Li$_{4}$LuSc$_{3}$C$_{2}$O$_{4}$ [R3m]
functional: DFT (r2SCAN)
density: 4.76 g/cm³
signed distance to the hull of all other phases (positive above): 24 meV/atom
E$_{coh}$ per atom: 5.56 eV/atom

SrCuPF [P4/nmm]
functional: r2SCAN+rVV10
minimum ħω_p over polarizations: 0.29 eV
E$_{p}$,mid/E$_{p}$,max of the three principal plasma energies: 1
solar absorptance of a flat surface: 60 %
daylight transmittance at a film thickness of 10 nm: 77 %
plasmonic figure of merit −ε′/ε″ at 1064 nm: 3.83
optical reflectivity at a wavelength of 1064 nm: 68 %

HfTi$_{2}$GeO$_{8}$ [C2]
functional: DFT (r2SCAN)
max. k_t²: 3.0 %
d$_{33}$,max: 10.0 pC/N
piezoelectric coefficient e$_{33}$ along the direction of its maximum: 1.66 C/m2
largest thin-film transverse piezoelectric coefficient e31,f: 1.46 C/m2
piezoelectric voltage coefficient g$_{33}$ along the direction of its maximum: 53.0 mV m/N
largest ratio of the squared effective piezoelectric coefficient e$_{31}$,f to the absolute permittivity: 12.2 GPa

CsCl-type CaHg
functional: r2SCAN+rVV10, from the optical spectrum
plasma frequency of the Drude term: 6.76 eV

C15 GdFe$_{2}$
functional: phonons alone in PBEsol, with the spins held in order, at 300 K
remark: relaxed again to a volume 10% smaller than its try's
phonon-limited electrical resistivity at 300 K: 29.11 μΩ cm
phonon-limited electron mean free path at 300 K: 4.2 nm

Zr$_{5}$AlGe$_{2}$N [Cmcm]
functional: DFT (r2SCAN)
cell volume per atom: 17.8 Å3/atom

InN [Pbam]
functional: DFT (r2SCAN)
compression modulus: 134 GPa
measured: InN (wurtzite, P63mc): bulk modulus 125.5 GPa (X-ray diffraction)

orthorhombic Zn3GaAsS3 [Pmm2]
functional: r2SCAN+rVV10
density: 4.49 g/cm³
signed distance to the hull of all other phases (positive above): 49 meV/atom
E$_{coh}$ per atom: 3.34 eV/atom

ZnHf4S8 [F-43m]
functional: r2SCAN+rVV10
compression modulus: 72 GPa

Pt$_{2}$TiO$_{6}$ [P4$_{2}$/mnm]
functional: hybrid DFT (HSE06)
heat of formation: -1.39 eV/atom

pyrite-type magnesium ditelluride [Pa$\bar{3}$], temperature: 600, bands: hse06, carriers: holes, doping: 19
functional: r2SCAN's bands fitted to HSE06's (with spin-orbit coupling)
E$_{g}$ used (HSE06+SOC): 1.73 eV

half-Heusler TaIrGe
functional: DFT (r2SCAN)
modulus of elasticity in shear: 86 GPa
Young's modulus: 227 GPa